crystal	case	functional	d(Mo–Cl) of the reacting pair at the TS [angstrom]	d(Mo–W) of the reacting pair at the TS [angstrom]	d(Cl–W) of the reacting pair at the TS [angstrom]
bare W(110) slab	reaction MoO2Cl2 → MoO2Cl* + Cl* at a full inhibitor layer of (dimethylamino)trimethylsilane (bound by SiMe3(NMe2) → SiC5H14N* + ½ H2; 2.0 per nm²), 1.48 nm² cell	r²SCAN+rVV10	3.19	2.99	2.45